Calculated properties

Q: What does r2SCAN+U give for tetragonal Ba4 Fe1 La8 O20 Zn3 (P4̄2m)?
A: The shear modulus μ is 55 GPa and the Young's modulus is 144 GPa.

Q: What does r2SCAN+U give for triclinic K6 Mo3 O13 Rb1 (P1̄)?
A: The crystal density is 3.07 g/cm^3 and the signed distance to the hull of all other phases (positive above) is 45 meV atom⁻¹.

Task: estimate the DFT-PBEsol result for orthorhombic aluminium sulphide (Pbcn).
Answer: magnetic moment 0.0 μ_B/atom

Q: What does DFT-r2SCAN give for tetragonal Hf1 Mn1 Te1 (P4/nmm)?
A: The shear modulus μ is 26 GPa and the Young's modulus is 64 GPa.

Task: estimate the DFT-PBEsol result for In6Hf3Zr6N13 (P2/m).
Answer: crystal density 7.79 g/cm^3, signed distance to the hull of all other phases (positive above) 48 meV atom⁻¹ and DOS at E_F 0.14 per eV per atom

Task: estimate the DFT-r2SCAN result for monoclinic N13 Nb12 (C2/m).
Answer: shear modulus μ 202 GPa and Young's modulus 499 GPa

Q: What does DFT-r2SCAN give for the (111) surface of Bi3SbO8 (P-1)?
A: The surface energy σ is 0.8 J/m2.

Q: What does DFT-HSE06 give for tetragonal Cs1 Cu1 Mo1 Te4 (I4̄) (temperature: 300)?
A: The lattice contribution to the thermal conductivity at 300 K, maximum over all directions (Boltzmann transport, HSE06) is 1.01 W/(m·K), the average isotopically pure lattice thermal conductivity at 300 K (BTE, HSE06) is 0.48 W/(m·K), the fraction of the scattering of heat-carrying phonons arising from four-phonon (4ph) processes in an HSE06 Boltzmann transport calculation at 300 K is 24.2 %, the HSE06 BTE mean free path Λ_50 at 50% thermal conductivity accumulation at 300 K is 5.6 nm, the lattice contribution to the a-axis thermal conductivity at 300 K (HSE06 + BTE) is 0.21 W/(m·K) and the lattice thermal conductivity κ_b at 300 K from HSE06 BTE calculations is 0.21 W/(m·K).

Q: What does DFT-r2SCAN give for the (10-10) surface of MgTa36Si17C18 (P-6m2)?
A: The surface energy σ is 2.1 J/m2.

Q: What does DFT-r2SCAN give for AlGe (P-1)?
A: The theoretical VBM–CBM gap is 0.0 eV.

Q: What does r2SCAN+rVV10 give for PdSiSe3 (P4/mnc)?
A: The magnetic moment is 0.0 μ_B/atom.

Task: estimate the r2SCAN+rVV10 result for monoclinic N1 Te3 Y3 (P2₁/c).
Answer: magnetic moment 0.0 μ_B/atom

Task: estimate the r2SCAN+U result for monoclinic O12 Tl2 W3 (C2/c).
Answer: shear modulus μ 26 GPa and Young's modulus 68 GPa

Task: estimate the DFT-r2SCAN result for a neutral O vacancy in Ba7Zr8O24 (Pm-3m) (O-rich).
Answer: E_f 0.1 eV

Q: What does DFT-r2SCAN give for rhombohedral Cu3 Rh8 (R3̄m)?
A: The magnetic moment is 0.0 μ_B/atom.

Q: What does DFT-r2SCAN give for alpha-tellurium(IV) oxide?
A: The crystal density is 5.86 g/cm^3 and the E_coh per atom is 3.71 eV atom⁻¹.
In experiments on it, the density is 6 g/cm³ (paratellurite, 293 K) and the cohesive energy is 3.57 eV per atom (heats of formation).